DFT results

Formula; Symmetry; Theory; Remark; Energy relative to the composition-weighted average of GeSe and GeS in their Pnma forms [meV/atom]
Ge4SeS3; Pm, #6; HSE06; doubtful: it includes the strain energy of another functional's geometry; 4.888